With r2SCAN, we obtain for MgNi₂Te₃ [P6₃22, hexagonal] (+0.8% biaxial strain parallel to (0001)) a DOS within ~0.4 eV of EF of 0.587 states/eV per atom, a strain energy per atom of 0.850 meV/atom and a direction-averaged in-plane stress σip (positive for tension) of 0.859 GPa. Calculations on Sr₃Cu₂Zn₂As₄ [P-3m1, trigonal] (+2.4% biaxial strain parallel to (0001)) with WC yield a DOS within ~0.4 eV of EF of 0.051 states/eV per atom. Calculations on WAlO₄ [I4₁/a, tetragonal] with vdW-DF2 yield a DOS within ~0.4 eV of EF of 0.474 states/eV per atom. With HSE06, we obtain for Cu₄AlGa [Pmc2₁, orthorhombic] (lattice parameters set to Au₄AlGa values) a DOS within ~0.4 eV of EF of 0.250 states/eV per atom. Calculations on Pd₉Ni₂Te [P4/mmm, tetragonal] with PBEsol yield a DOS within ~0.4 eV of EF of 1.335 states/eV per atom, a spin polarization near EF of -33.38 % and a maximum local spin moment of 0.790 μ_B. Calculations on Re₃Pt₁₂Cu [P4/mmm, tetragonal] (+1.5% shear, axes [001] and [100]) with PBEsol yield a DOS within ~0.4 eV of EF of 1.141 states/eV per atom, a strain energy per atom of 1.417 meV/atom and a stress in shear of 2.071 GPa. With LDA, we obtain for CrPt [P4/mmm, tetragonal] (-1% axial strain in the [001] direction) a DOS within ~0.4 eV of EF of 1.047 states/eV per atom and a maximum local spin moment of 1.572 μ_B. In experiments on unstrained CrPt (CuAu (L1_0) type, P4/mmm), the ordered moment is 2.24 μB (for Cr, 298 K, neutron diffraction). With GFN1-xTB (tight binding), we obtain for Nb₂W₂S₇Se [P3m1, trigonal] (+1.8% shear, axes [1-100] and [0001]) a DOS within ~0.4 eV of EF of 0.551 states/eV per atom.